First-principles data

At the DFT (PBEsol) level, PdNiSi2 (P2_1) shows a minimum nearest-neighbour distance of 2.391 Å.

According to DFT (PBEsol), Ti3NbCN3 (Cm) has a minimum nearest-neighbour distance of 2.089 Å.